According to TASK on r2SCAN geometries, Zn2SnO4 (P4122) with Ti on 3.12% of the Zn sites (7.7×10²⁰ cm⁻³) (periodic array of neutral dopants, site beside 6 O, at the undoped r2SCAN lattice, no spin-orbit coupling) (remark: the same calculation in HSE06 missed its lab check) has a rigid-band blue shift of the absorption edge of the undoped host at the same electron density of 0.881 eV, an optical effective mass for the same electron doping modeled by a rigid Fermi-level shift in the undoped host of 0.416 m0 and an unscreened free-carrier plasma energy from rigid filling of the undoped host's conduction bands to the same electron concentration of 1.60 eV. At the HSE06 on r2SCAN geometries level, Mg-doped Ge (Fd-3m, 3.12 at.% substitutional Mg, 1.4×10²¹ cm⁻³) (neutral dopants in a periodic supercell, undoped r2SCAN lattice parameters, without SOC, CBM taken at L) (remark: this method missed its lab check) shows a blue shift of the absorption edge of the undoped host at the same hole concentration in jellium of 1.225 eV, a hole optical effective mass (undoped host, same hole concentration, jellium background) of 0.357 m0 and an unscreened Drude plasma frequency of the pure host with equivalent jellium-compensated hole doping of 3.25 eV.